Simulation summary

PBEsol predicts that MgCuCd2Se4 (I-42m) has a ΔHf of -0.55 eV/atom.
MACE-MPA-0 (machine-learned potential) predicts that Rb2MoCl4Br2 (I4/mmm) has a ΔHf of -1.47 eV/atom.
SevenNet-l3i5 (machine-learned potential) predicts that TaTi5C4Si2 (P3m1) has a ΔHf of -0.86 eV/atom.
PET-OMAD-S (machine-learned potential) gives Li3AlP2 (Ibam) a ΔHf of -0.68 eV/atom.
HSE06 gives Ti5Co (Cmmm) a ΔHf of 0.00 eV/atom.
r2SCAN gives Mg5Au3 (Cmmm) a ΔHf of -0.51 eV/atom.
r2SCAN predicts that CsNa2SbO4 (I-42m) has a ΔHf of -1.71 eV/atom.
MS1 gives MnOs2Al3 (Cmmm) (remark: doubtful: it includes the strain energy of another functional's geometry) a ΔHf of -0.43 eV/atom.
rev-vdW-DF2 predicts that WPt2Se4Te2 (C2/m) (remark: doubtful: it includes the strain energy of another functional's geometry) has a ΔHf of -0.13 eV/atom.
r2SCAN gives Sr2Cu2SSeF2 (P4mm) a ΔHf of -2.29 eV/atom.
PET-OMat-S (machine-learned potential) predicts that NbAgCu4 (F-43m) has a ΔHf of 0.10 eV/atom.
r2SCAN+D3(BJ)-ATM gives MgZrZnSn (Pmmm) a ΔHf of -0.36 eV/atom.
BEEF-vdW gives InGa3N3As (P3m1) a ΔHf of -0.04 eV/atom.
BEEF-vdW gives Cr2Ni3AuPd2 (Fmmm) a ΔHf of 0.07 eV/atom.
PBEsol predicts that Sr3AsIBr2 (P4/mmm) has a ΔHf of -1.84 eV/atom.
vdW-DF2 predicts that RbKPdCl4 (Pmmm) has a ΔHf of -1.63 eV/atom.
AM05 predicts that NaAg4Cl5 (I4/mmm) (remark: doubtful: it includes the strain energy of another functional's geometry) has a ΔHf of -0.61 eV/atom.
LDA gives Mg2ScAl3O8 (R-3m) (remark: doubtful: it includes the strain energy of another functional's geometry) a ΔHf of -3.47 eV/atom.
TM predicts that BaPtSi3 (I4mm) has a ΔHf of -0.68 eV/atom.
HSE06 gives ScZr3Ga2 (P-4m2) (remark: doubtful: it includes the strain energy of another functional's geometry) a ΔHf of -0.44 eV/atom.
rev-vdW-DF2 gives YCo2SiSb (I4mm) a ΔHf of -0.62 eV/atom.
SCAN+rVV10 gives CaMnS2O8 (C2/m) a ΔHf of -2.17 eV/atom.
HSE06 gives CsK2InCl6 (R3) a ΔHf of -1.78 eV/atom.
r2SCAN+SOC gives Zn2ScPd3 (P4/mmm) a ΔHf of -0.71 eV/atom.